Task: estimate the vdW-DF2 result for the (100) surface of BaCuBiAs [P4/nmm] (8.7 Å film) (remark: doubtful: it includes the strain energy of another functional's geometry).
Answer: surface energy σ 0.32 J m-2

Task: estimate the DFT-PBEsol result for MgZrRh [Pnma].
Answer: formation enthalpy -0.53 eV/atom

Task: estimate the SCAN+rVV10 result for the (010) surface of CdSiN2 [Pna21] (10.0 Å film).
Answer: CBM depth below vacuum 4.03 eV

Task: estimate the DFT-r2SCAN result for a neutral S_Te center (site 2 of 2) in Pb4SSeTe2 [P2/m, #10] (32 atoms per supercell, pure elements as reference).
Answer: formation energy -0.18 eV

Task: estimate the MACE-MPA-0 (machine-learned potential) result for Rb2LiMnH6 [P-3m1, #164].
Answer: mean atomic volume 14.1 A^3/atom

Q: What does r2SCAN+SOC give for a (110)-oriented surface of IrRhZnAl [F-43m, #216] (6.3 Å thick film) (remark: doubtful)?
A: The density of states within about 0.2 eV of the Fermi energy is 0.542 states/eV per atom.

Q: What does PET-MAD-S 1.6 (machine-learned potential) give for Cu2SiS2Se [Imm2, #44]?
A: The formation enthalpy is -0.51 eV/atom.

Task: estimate the DFT-r2SCAN result for K2IBr3 [C2/m, #12].
Answer: mean atomic volume 40.8 A^3/atom